Simulation summary

4H-SiC (P63mc), interstitial Co, 4H polytype, charge +1, spin 1, about C3v symmetry, nucleus: Co with 6 C at 2.12 to 2.29 Å and 6 Si at 2.12 to 2.53 Å, part of the defect and with the most spin / DD-PBE0 on HSE06 geometries (remark: not checked against measurements) / quadrupolar coupling constant C_Q of ⁵⁹Co: -6.85 MHz
monoclinic HfO2, cobalt interstitial defect, charge +2, spin 1/2, about Ci symmetry, nucleus: Co with 4 O at 1.87 to 1.89 Å and 2 Hf at 2.53 Å, part of the defect and with the most spin / PBEsol on HSE06 geometries (remark: not checked against measurements) / quadrupolar coupling constant C_Q of ⁵⁹Co: 75.5 MHz